6H-perovskite Ba₃DyRu₂O₉ by r²SCAN => 2p orbital population per O atom (occupied states) 5.0, VBM-referenced center of mass of the occupied O 2p partial DOS -3.37 eV
Mg₂Ag₄In in No. 1 by r²SCAN => 4d orbital population per Ag atom (occupied states) 9.9, barycentre of the filled part of the Ag 4d band referenced to the Fermi energy -5.10 eV, 5s orbital population per In atom (occupied states) 1.5, barycentre of the filled part of the In 5s band referenced to the Fermi energy -5.90 eV, 5p orbital population per In atom (occupied states) 3.1, barycentre of the filled part of the In 5p band referenced to the Fermi energy -2.84 eV
Fe₂CoPdPt₄ in No. 99 by r²SCAN => 3d orbital population per Fe atom (occupied states) 6.5, barycentre of the filled part of the Fe 3d band referenced to the Fermi energy -3.35 eV, 3d orbital population per Co atom (occupied states) 7.6, barycentre of the filled part of the Co 3d band referenced to the Fermi energy -2.78 eV, 4d orbital population per Pd atom (occupied states) 9.3, barycentre of the filled part of the Pd 4d band referenced to the Fermi energy -2.61 eV
La₂Ir₃AuGe₄ in No. 115 by r²SCAN => 5d orbital population per Au atom (occupied states) 9.5, barycentre of the filled part of the Au 5d band referenced to the Fermi energy -5.47 eV, 4s orbital population per Ge atom (occupied states) 1.4, barycentre of the filled part of the Ge 4s band referenced to the Fermi energy -9.21 eV, 4p orbital population per Ge atom (occupied states) 2.8, barycentre of the filled part of the Ge 4p band referenced to the Fermi energy -3.73 eV
Ba2YMgTe5 in Cmc21 by r2SCAN+rVV10 => 5p orbital population per Ba atom (occupied states) 6.0, barycentre of the filled part of the Ba 5p band referenced to the Fermi energy -12.64 eV, 4d orbital population per Y atom (occupied states) 1.9, 5s orbital population per Te atom (occupied states) 1.8, barycentre of the filled part of the Te 5s band referenced to the Fermi energy -9.88 eV, 5p orbital population per Te atom (occupied states) 5.0
MgTlBi in No. 62 by r2SCAN+rVV10 => 6s orbital population per Tl atom (occupied states) 1.8, VBM-referenced center of mass of the occupied Tl 6s partial DOS -5.52 eV, 6p orbital population per Tl atom (occupied states) 1.4, 6s orbital population per Bi atom (occupied states) 1.8, VBM-referenced center of mass of the occupied Bi 6s partial DOS -10.58 eV, 6p orbital population per Bi atom (occupied states) 4.2
La₂Rh₄Ge₃As in No. 115 by r²SCAN => 4s orbital population per Ge atom (occupied states) 1.4, barycentre of the filled part of the Ge 4s band referenced to the Fermi energy -9.18 eV, 4p orbital population per Ge atom (occupied states) 2.7, barycentre of the filled part of the Ge 4p band referenced to the Fermi energy -3.42 eV, 4s orbital population per As atom (occupied states) 1.5, barycentre of the filled part of the As 4s band referenced to the Fermi energy -11.84 eV
zircon-type YbAsO₄ by r²SCAN => 5d orbital population per Yb atom (occupied states) 1.1, VBM-referenced center of mass of the occupied Yb 5d partial DOS -3.17 eV, 4f orbital population per Yb atom (occupied states) 13, VBM-referenced center of mass of the occupied Yb 4f partial DOS -1.28 eV, 4s orbital population per As atom (occupied states) 0.5, VBM-referenced center of mass of the occupied As 4s partial DOS -8.31 eV
telluronevskite (Bi₃TeSe₂) by r2SCAN+rVV10 => 6s orbital population per Bi atom (occupied states) 1.9, barycentre of the filled part of the Bi 6s band referenced to the Fermi energy -11.05 eV, 6p orbital population per Bi atom (occupied states) 2.7, 5s orbital population per Te atom (occupied states) 1.8, barycentre of the filled part of the Te 5s band referenced to the Fermi energy -11.51 eV, 5p orbital population per Te atom (occupied states) 4.5
YRh₂Sn in No. 225 by r²SCAN => 4d orbital population per Y atom (occupied states) 2.1, barycentre of the filled part of the Y 4d band referenced to the Fermi energy -3.13 eV, 4d orbital population per Rh atom (occupied states) 8.4, barycentre of the filled part of the Rh 4d band referenced to the Fermi energy -2.67 eV, 5s orbital population per Sn atom (occupied states) 1.3, barycentre of the filled part of the Sn 5s band referenced to the Fermi energy -8.51 eV
CsNF₆ in No. 166 by r²SCAN => 5p orbital population per Cs atom (occupied states) 6.0, VBM-referenced center of mass of the occupied Cs 5p partial DOS -3.75 eV, 2p orbital population per N atom (occupied states) 2.0, VBM-referenced center of mass of the occupied N 2p partial DOS -6.95 eV, 2p orbital population per F atom (occupied states) 5.2, VBM-referenced center of mass of the occupied F 2p partial DOS -1.69 eV
SrAlON in No. 29 by r²SCAN => 3p orbital population per Al atom (occupied states) 0.8, VBM-referenced center of mass of the occupied Al 3p partial DOS -3.17 eV, 2p orbital population per O atom (occupied states) 5.3, VBM-referenced center of mass of the occupied O 2p partial DOS -3.26 eV, 2p orbital population per N atom (occupied states) 4.7, VBM-referenced center of mass of the occupied N 2p partial DOS -2.03 eV
CrNi₇ in No. 123 by r²SCAN => 3d orbital population per Cr atom (occupied states) 5.1, barycentre of the filled part of the Cr 3d band referenced to the Fermi energy -2.66 eV, 3d orbital population per Ni atom (occupied states) 8.8, barycentre of the filled part of the Ni 3d band referenced to the Fermi energy -2.28 eV
C15H13ClN2O2 in P-1 by r2SCAN+rVV10 => 2p orbital population per N atom (occupied states) 3.3, VBM-referenced center of mass of the occupied N 2p partial DOS -5.06 eV, 3p orbital population per Cl atom (occupied states) 5.1, VBM-referenced center of mass of the occupied Cl 3p partial DOS -3.67 eV
La₂Co₃Ru in No. 8 by r²SCAN => 5d orbital population per La atom (occupied states) 2.6, barycentre of the filled part of the La 5d band referenced to the Fermi energy -2.48 eV, 4f orbital population per La atom (occupied states) 0.2, barycentre of the filled part of the La 4f band referenced to the Fermi energy -1.72 eV, 3d orbital population per Co atom (occupied states) 7.7, barycentre of the filled part of the Co 3d band referenced to the Fermi energy -2.28 eV
Sc₄NiRh₂Zn in No. 166 by r²SCAN => 3d orbital population per Zn atom (occupied states) 9.9, barycentre of the filled part of the Zn 3d band referenced to the Fermi energy -7.52 eV